DFT results

We ran Boltzmann equation in PET-MAD, on a structure that the potential relaxed and DFT didn't on ZnAl₂GeN₄ in I4̄2m, no. 121 (temperature: 300) and found that its coherence (tunnelling) conductivity normalised to total κL at 300 K (BTE, MLIP force constants) is 0.24 %, its relative contribution of four-phonon processes to the scattering of heat-carrying modes at 300 K, from the Boltzmann transport equation with a machine-learned potential is 2.3 %, its Λ50 at 300 K (phonon BTE, MLIP) is 330.0 nm, its MLIP lattice thermal conductivity in the a direction at 300 K from the phonon BTE is 88.04 W/(m·K), its κ_lat along the b axis at 300 K from the phonon Boltzmann equation with a machine-learned potential is 88.04 W/(m·K) and its lattice thermal conductivity along the c axis at 300 K (BTE, MLIP) is 73.91 W/(m·K).
We ran Boltzmann equation in PET-OMat, on a structure that the potential relaxed and DFT didn't on ZnCr₂O₄ (zinc chromite) in Fd3̄m, no. 227 (temperature: 300) and found that its coherence (tunnelling) conductivity normalised to total κL at 300 K (BTE, MLIP force constants) is 1.69 %, its relative contribution of four-phonon processes to the scattering of heat-carrying modes at 300 K, from the Boltzmann transport equation with a machine-learned potential is 5.1 %, its Λ50 at 300 K (phonon BTE, MLIP) is 160.8 nm, its MLIP lattice thermal conductivity in the a direction at 300 K from the phonon BTE is 36.62 W/(m·K), its κ_lat along the b axis at 300 K from the phonon Boltzmann equation with a machine-learned potential is 36.62 W/(m·K) and its lattice thermal conductivity along the c axis at 300 K (BTE, MLIP) is 36.62 W/(m·K).
We ran Boltzmann equation in PET-MAD, on a structure that the potential relaxed and DFT didn't on LaAlTeO₆ in P312, no. 149 (temperature: 300) and found that its coherence (tunnelling) conductivity normalised to total κL at 300 K (BTE, MLIP force constants) is 2.39 %, its relative contribution of four-phonon processes to the scattering of heat-carrying modes at 300 K, from the Boltzmann transport equation with a machine-learned potential is 3.6 %, its Λ50 at 300 K (phonon BTE, MLIP) is 32.5 nm, its MLIP lattice thermal conductivity in the a direction at 300 K from the phonon BTE is 8.69 W/(m·K), its κ_lat along the b axis at 300 K from the phonon Boltzmann equation with a machine-learned potential is 8.69 W/(m·K) and its lattice thermal conductivity along the c axis at 300 K (BTE, MLIP) is 8.00 W/(m·K).
We ran Boltzmann equation in PET-MAD, on a structure that the potential relaxed and DFT didn't on Ca3Sb2O6 in P21/c (temperature: 300) and found that its coherence (tunnelling) conductivity normalised to total κL at 300 K (BTE, MLIP force constants) is 28.83 %, its relative contribution of four-phonon processes to the scattering of heat-carrying modes at 300 K, from the Boltzmann transport equation with a machine-learned potential is 5.9 %, its Λ50 at 300 K (phonon BTE, MLIP) is 17.4 nm, its MLIP lattice thermal conductivity in the a direction at 300 K from the phonon BTE is 1.47 W/(m·K), its κ_lat along the b axis at 300 K from the phonon Boltzmann equation with a machine-learned potential is 1.33 W/(m·K) and its lattice thermal conductivity along the c axis at 300 K (BTE, MLIP) is 1.78 W/(m·K).